Within LDA (VWN), ZrCu in #221 (-1.5% biaxial strain in the (111) plane) is found to have a density of states within about 0.2 eV of the Fermi level of 1.380 states/eV per atom, a mean Fermi velocity of 2.989 10⁵ m/s and a largest spin moment on one atom of 0.000 μB. Within PBEsol+D3(BJ), an ultrathin sheet of Ga2Cu2SeSTe2 is found to have a density of states within about 0.2 eV of the Fermi level of 0.234 states/eV per atom. Within r2SCAN+rVV10, NbPbS2 in P63/mmc is found to have a density of states within about 0.2 eV of the Fermi level of 0.320 states/eV per atom. Nb2TaP3 in #164 was studied in DFT (PBE), where its density of states within about 0.2 eV of the Fermi level equals 0.728 states/eV per atom. Within optB88-vdW, Pb2CGe in #115 is found to have a density of states within about 0.2 eV of the Fermi level of 0.357 states/eV per atom and a mean Fermi velocity of 4.072 10⁵ m/s. Ge2SbGaTe5 in P3m1 (-0.8% biaxial strain in the (0001) plane) was studied in DFT (PBE), where its density of states within about 0.2 eV of the Fermi level equals 0.296 states/eV per atom. ordered W0.5Mo0.5 in #67 (-1.5% biaxial strain in the (001) plane) was studied in PW91, where its density of states within about 0.2 eV of the Fermi level equals 0.556 states/eV per atom and its mean Fermi velocity equals 7.452 10⁵ m/s. Within revTPSS, hexagonal FeSe in P63/mmc (-0.75% biaxial strain in the (0001) plane) is found to have a density of states within about 0.2 eV of the Fermi level of 1.010 states/eV per atom, a mean Fermi velocity of 3.183 10⁵ m/s, a spin polarisation near the Fermi level of -42.48 % and a largest spin moment on one atom of 2.372 μB. Within LAK, ordered Ta0.5Nb0.5N in #51 is found to have a density of states within about 0.2 eV of the Fermi level of 0.146 states/eV per atom. Within DFT (PBEsol), an ultrathin sheet of VSe2 (vanadium(IV) selenide) (remark: doubtful) is found to have a density of states within about 0.2 eV of the Fermi level of 0.728 states/eV per atom and a largest spin moment on one atom of 0.261 μB. Within DFT-LDA, CaPd2Ge2 in I4/mmm is found to have a density of states within about 0.2 eV of the Fermi level of 0.547 states/eV per atom. NbZrO4 in #115 was studied in revTPSS (remark: doubtful: the average over energy may be far from the value at the Fermi level itself, and can even change the other way), where its density of states within about 0.2 eV of the Fermi level equals 0.633 states/eV per atom. Within DFT-LDA, Ti3Se5Te in P3m1 (on the lattice of Hf3Se5Te) (remark: doubtful) is found to have a density of states within about 0.2 eV of the Fermi level of 0.271 states/eV per atom. NbOS in #65 was studied in DFT (PBEsol), where its density of states within about 0.2 eV of the Fermi level equals 0.509 states/eV per atom. Within WC, an ultrathin sheet of ordered WTe0.75S1.25 (-0.75% biaxial strain in its plane) is found to have a density of states within about 0.2 eV of the Fermi level of 0.252 states/eV per atom. CuInO in #67 was studied in r2SCAN+D3(BJ) (remark: doubtful), where its density of states within about 0.2 eV of the Fermi level equals 0.107 states/eV per atom.